Simulation summary

r2SCAN run on YSc2Rh [Pnma], (100) surface (remark: on (100), O next to Sc and Y, H to Rh, Sc and Y) finished: r2SCAN final-state (FS) energy of H₂O split into neighbouring adsorbates = -2.97 eV